Calculated properties

| crystal | symmetry | case | functional | remark | average electron effective mass [mₑ] |
|---|---|---|---|---|---|
| AlGe2TaO6 | Fm-3m, No. 225 | at 5 GPa | LDA | - | 0.27 |
| In2GaAlO6 | R3 | +2.4% uniaxial strain along [1-100] | PBE | - | 0.21 |
| ZnGeO2 | Cmc21, No. 36 | - | PBE | - | 0.35 |
| Ba4GaTaO8 | C2/m, No. 12 | +3.6% uniaxial strain along [100] | PBEsol | doubtful | 1.72 |
| Ga3PAs2 | Cc, No. 9 | +1.5% biaxial strain in the (010) plane | GLLB-SC | - | 0.06 |
| GeSiO4 | I-4, No. 82 | - | PBEsol | - | 0.55 |
| Ba3ZrTi2O9 | Pmm2, No. 25 | at 6 GPa | r²SCAN | doubtful: the result may have an error that comes from the set-up or the analysis | 1.00 |
| K5NaTe3 | P-62m, No. 189 | - | r²SCAN | - | 0.28 |
| TiWO5 | I4mm, No. 107 | on the lattice of SnWO5 | PW91 | doubtful | 0.40 |
| LaTaO4 | P-4m2, No. 115 | - | AM05 | - | 0.83 |
| Ba2SrTi3O9 | P-3m1, No. 164 | - | r2SCAN+rVV10 | - | 0.63 |
| Pb2ZrSnO6 | I4mm, No. 107 | - | PBE | - | 0.33 |
| GaS | P63mc | +1.12% shear strain between [1-100] and [11-20] | r2SCAN+rVV10 | - | 0.48 |
| Ag3Bi2SbS6 | P-3m1, No. 164 | - | r2SCAN+D3(BJ) | - | 0.24 |
| MgZn4O5 | Cm, No. 8 | -2.4% biaxial strain in the (100) plane | LDA | doubtful: the differences between the cells may be largely numerical noise or rounding | 0.19 |
| YScInN3 | P3m1, No. 156 | - | r²SCAN | - | 0.49 |